formula & case & functional & remark & log10 of the net rate per site in s⁻¹ at 150 °C, ignoring competing reactions & log10 of the net rate per site in s⁻¹ at 250 °C, ignoring competing reactions & log10 of the net rate per site in s⁻¹ at 350 °C, ignoring competing reactions \\
\hline
SiOCH, modeled as methylated amorphous SiO$_{2}$ with 2.8 Si-CH$_{3}$ and 1.4 OH per nm² & reaction [C5H8O2]H* + RuO4 → [C5H8O2]ORuO2(OH)* at a full inhibitor layer of pivalic acid (bound by tBuCOOH + OH* → C5H9O2* + H2O; 0.7 per nm²), at a gas pressure of 10 Pa, in a 1.45 nm² simulation cell & transition-state theory on rev-vdW-DF2//r2SCAN+rVV10 & not checked against measurements; one patch of a glass that a learned potential made; the slab may have a lower form; with estimated vibrations & -8.9 & -7.1 & -6.2 \\